B2 ruthenium monoaluminide by DFT (PBEsol) → heat of formation -0.62 eV/atom [measured: formation enthalpy = -120 kJ/mol]
monoclinic HfNbTi$_2$O$_8$ (space group Pm, #6) by DFT (PBE) → heat of formation -3.03 eV/atom
orthorhombic Pt$_2$GeSi (space group Pmc2$_1$, #26) by DFT (r2SCAN) (remark: doubtful: it includes the strain energy of another functional's geometry) → heat of formation -0.57 eV/atom
tetragonal HfSeN$_2$S (space group I-4m2, #119) by PET-OMat-S (machine-learned potential) → heat of formation -0.14 eV/atom
trigonal Hf$_2$Nb (space group P-3m1, #164) by DFT (PBE) → heat of formation 0.15 eV/atom
trigonal YGa$_2$Al$_3$N$_6$ (space group P3m1, #156) by PET-OMAD-S (machine-learned potential) → heat of formation -1.10 eV/atom
hexagonal TaRu$_3$ (space group P6$_3$/mmc, #194) by SCAN (remark: doubtful: it includes the strain energy of another functional's geometry) → heat of formation -0.18 eV/atom
rhombohedral InGa$_2$AlSb$_4$ (space group R3m, #160) by DFT (PBEsol) → heat of formation -0.09 eV/atom
monoclinic Au$_2$CuInSn$_4$ (space group P2/m, #10) by DFT-LDA (remark: doubtful: it includes the strain energy of another functional's geometry) → heat of formation -0.10 eV/atom
SnGeC14 (space group P-4m2) by TPSS (remark: doubtful: it includes the strain energy of another functional's geometry) → heat of formation 1.03 eV/atom
Al3B5P8 (space group Pmm2) by DFT (r2SCAN) (remark: doubtful: it includes the strain energy of another functional's geometry) → heat of formation 0.08 eV/atom
hexagonal MoPb$_2$ (space group P6$_2$22, #180) by PET-OMAD-S (machine-learned potential) → heat of formation 0.68 eV/atom